First-principles data

According to r2SCAN+rVV10, InCd2LiSe4 (space group #8) has a VB1–VB2 splitting of 0.02 eV. According to r2SCAN+rVV10, C13H19N3S2 (space group P-1) has a VB1–VB2 splitting of 0.01 eV.